NaCa2AlSe4 (Pmn2_1) was studied in DFT-r2SCAN, where its ρ_calc equals 3.64 g/cm³, its energy relative to the most stable decomposition products equals 60 meV/atom and its cohesive energy equals 4.09 eV per atom. Within DFT-r2SCAN, Sc2CS (R-3m) is found to have a ρ_calc of 3.65 g/cm³, an energy relative to the most stable decomposition products of -62 meV/atom, a cohesive energy of 6.20 eV per atom and an electronic DOS g(EF) of 0.03 per eV per atom. Mg3Ni4O8 (P1) was studied in r2SCAN+U, where its ρ_calc equals 5.08 g/cm³ and its energy relative to the most stable decomposition products equals 49 meV/atom. Within r2SCAN+rVV10, AsO2 (Pnma) is found to have a ρ_calc of 4.43 g/cm³, an energy relative to the most stable decomposition products of -3 meV/atom and a cohesive energy of 4.17 eV per atom. Within DFT-PBEsol, RbCrN2 (Fd-3m) is found to have a ρ_calc of 4.22 g/cm³, an energy relative to the most stable decomposition products of -122 meV/atom and an electronic DOS g(EF) of 0.41 per eV per atom. Sn3SbO8 (Immm) was studied in DFT-r2SCAN, where its ρ_calc equals 6.73 g/cm³, its energy relative to the most stable decomposition products equals 76 meV/atom, its cohesive energy equals 4.62 eV per atom and its electronic DOS g(EF) equals 0.12 per eV per atom. perovskite-type RbNbO3 (Amm2) was studied in DFT-r2SCAN, where its ρ_calc equals 5.45 g/cm³, its energy relative to the most stable decomposition products equals 28 meV/atom and its cohesive energy equals 5.84 eV per atom. Within DFT-r2SCAN, Ni5Cu2Be5Zn2 (P4mm) is found to have a ρ_calc of 7.26 g/cm³, an energy relative to the most stable decomposition products of 10 meV/atom, a cohesive energy of 4.13 eV per atom and an electronic DOS g(EF) of 0.38 per eV per atom. CoFe3Rh8O16 (P-4m2) was studied in r2SCAN+U, where its ρ_calc equals 6.90 g/cm³ and its energy relative to the most stable decomposition products equals 35 meV/atom. RhIrAl6 (P-6m2) was studied in DFT-r2SCAN, where its ρ_calc equals 6.22 g/cm³, its energy relative to the most stable decomposition products equals 6 meV/atom, its cohesive energy equals 4.98 eV per atom and its electronic DOS g(EF) equals 0.18 per eV per atom. Within DFT-r2SCAN, TiTaN2 (P6_3/mmc) is found to have a ρ_calc of 10.59 g/cm³, a cohesive energy of 7.14 eV per atom and an electronic DOS g(EF) of 0.465 per eV per atom. Be19CrO20 (P4_2/mmc) was studied in r2SCAN+U, where its ρ_calc equals 3.20 g/cm³ and its energy relative to the most stable decomposition products equals 20 meV/atom. Li6SbTe2 (P-3m1) was studied in r2SCAN+D4, where its ρ_calc equals 3.40 g/cm³, its energy relative to the most stable decomposition products equals 82 meV/atom and its electronic DOS g(EF) equals 0.21 per eV per atom. KBe4AlAsP3 (Imm2) was studied in r2SCAN+rVV10, where its ρ_calc equals 2.65 g/cm³, its energy relative to the most stable decomposition products equals 63 meV/atom and its cohesive energy equals 3.83 eV per atom. Fe2Cr3O12 (R-3) was studied in r2SCAN+U, where its ρ_calc equals 2.98 g/cm³ and its energy relative to the most stable decomposition products equals -25 meV/atom. Within DFT-r2SCAN, Ni10Ge2AsO16 (R-3m) is found to have a ρ_calc of 6.17 g/cm³, a cohesive energy of 4.85 eV per atom and an electronic DOS g(EF) of 0.348 per eV per atom. CsCa2 (P6_3/mmc) was studied in DFT-r2SCAN, where its ρ_calc equals 1.89 g/cm³, its cohesive energy equals 1.43 eV per atom and its electronic DOS g(EF) equals 0.711 per eV per atom. ErReO5 (I-4) was studied in PBE0, where its ρ_calc equals 5.42 g/cm³ and its energy relative to the most stable decomposition products equals 63 meV/atom. Ta6WMo5N8 (Pmm2) was studied in DFT-r2SCAN, where its ρ_calc equals 13.34 g/cm³, its energy relative to the most stable decomposition products equals 75 meV/atom, its cohesive energy equals 6.96 eV per atom and its electronic DOS g(EF) equals 0.27 per eV per atom. CuSeS (P213) was studied in DFT-r2SCAN, where its ρ_calc equals 5.47 g/cm³, its energy relative to the most stable decomposition products equals 58 meV/atom, its cohesive energy equals 3.26 eV per atom and its electronic DOS g(EF) equals 0.53 per eV per atom. Within DFT-r2SCAN, NaSnB6 (Cmce) is found to have a ρ_calc of 4.01 g/cm³ and a cohesive energy of 5.13 eV per atom. NaInSe2 (R-3m) was studied in r2SCAN+rVV10, where its ρ_calc equals 5.20 g/cm³, its energy relative to the most stable decomposition products equals -62 meV/atom and its cohesive energy equals 3.30 eV per atom. Within r2SCAN+D4, LiAgSe (P63/mmc) is found to have a ρ_calc of 5.63 g/cm³ and an energy relative to the most stable decomposition products of 158 meV/atom. LaYGa2O6 (Pmn2_1) was studied in DFT-r2SCAN, where its ρ_calc equals 6.72 g/cm³ and its cohesive energy equals 6.04 eV per atom.